Computed values

rVV10 predicts that C26H10F2N4S2 (P-1, triclinic) (under 2 GPa) (remark: doubtful) has a direction-averaged hole mass m_h (harmonic mean) of 1.436 m₀.
HSE06+D3 gives C17H22B10 (P-1, triclinic) (under 1 GPa) (remark: doubtful) a direction-averaged hole mass m_h (harmonic mean) of 3.693 m₀.